Simulation summary

lone nickel adatom on suspended monolayer graphene with a subnanometre pore of one missing C6 ring, its 6 rim atoms replaced by nitrogen, in its adsorbed configuration by r2SCAN+rVV10 (remark: the spin state depends on the k-mesh) => Hirshfeld moment of Ni 1.06 μB, net spin moment 1.2 μB
single Ni atom adsorbed on a free-standing 1H-MoS<sub>2</sub> monolayer containing one substitutional Re at one Mo site, in its adsorbed configuration by r2SCAN+rVV10 (remark: the spin state depends on the k-mesh) => Hirshfeld moment of Ni 0.01 μB, net spin moment 1 μB
single Ni atom on S-deficient freestanding monolayer 1T-TiS<sub>2</sub>, with a closest pair of S atoms removed from the top and bottom surfaces, at the global energy minimum by r2SCAN+rVV10 (remark: the spin state depends on the k-mesh) => Hirshfeld moment of Ni 0.01 μB, net spin moment 4 μB
single Ni atom on S-deficient freestanding monolayer 1T-HfS<sub>2</sub>, with a closest pair of S atoms removed from the top and bottom surfaces, saddle-point geometry for through-sheet diffusion by r2SCAN+rVV10 (remark: the spin state depends on the k-mesh) => Hirshfeld moment of Ni 0.02 μB, net spin moment 2 μB